PBEsol predicts that AlInO3 (I4/mcm, tetragonal) has an enthalpy of formation of -2.23 eV atom⁻¹.

PET-MAD-S 1.6 (machine-learned potential) gives Si4V3Zr (Pm, monoclinic) an enthalpy of formation of -0.51 eV atom⁻¹.

LDA predicts that C2MoSe2Te (P2/m, monoclinic) has an enthalpy of formation of 0.85 eV atom⁻¹.

PBE gives Fe2LaO6Sb (R3, rhombohedral) an enthalpy of formation of -1.78 eV atom⁻¹.

vdW-DF2 predicts that WMoO6 (Pmma) (Pmma order with 33% unlike pairs) has an enthalpy of formation of -2.39 eV atom⁻¹.

PBEsol predicts that Ag4Sn (Ccce, orthorhombic) has an enthalpy of formation of 0.13 eV atom⁻¹.

SevenNet-0 (machine-learned potential) predicts that CaO6SrTi2 (P4mm, tetragonal) has an enthalpy of formation of -3.16 eV atom⁻¹.

r2SCAN predicts that CNVW (P2/m, monoclinic) has an enthalpy of formation of -0.53 eV atom⁻¹.

PET-OMat-S (machine-learned potential) gives ordered Ta0.5Nb0.5N (Imm2, orthorhombic) an enthalpy of formation of -1.18 eV atom⁻¹.

MACE-MPA-0 (machine-learned potential) predicts that GeSe (F-43m, cubic) (remark: doubtful: it includes the strain energy of another functional's geometry) has an enthalpy of formation of -0.01 eV atom⁻¹. Measurements on GeSe (Pnma) find a formation enthalpy of -50.3 kJ/mol (298.15 K, fluorine combustion calorimetry).

MACE-MPA-0 (machine-learned potential) predicts that AlCd2Cu (Pm, monoclinic) has an enthalpy of formation of 0.04 eV atom⁻¹.

r2SCAN gives Ti2SSe3 (P3m1) (remark: doubtful: it includes the strain energy of another functional's geometry) an enthalpy of formation of -1.33 eV atom⁻¹.

LDA predicts that Mg2InPO2 (I4/mmm) (remark: doubtful: it includes the strain energy of another functional's geometry) has an enthalpy of formation of -1.61 eV atom⁻¹.

LAK predicts that N3TiZr2 (P-3m1, trigonal) (remark: doubtful: it includes the strain energy of another functional's geometry) has an enthalpy of formation of -1.79 eV atom⁻¹.

r2SCAN+rVV10 predicts that LuFe2B2 (I4/mmm) (remark: doubtful: it includes the strain energy of another functional's geometry) has an enthalpy of formation of -0.43 eV atom⁻¹.

r2SCAN+rVV10 predicts that S3TaTeW (P3m1, trigonal) (remark: doubtful: it includes the strain energy of another functional's geometry) has an enthalpy of formation of -0.86 eV atom⁻¹.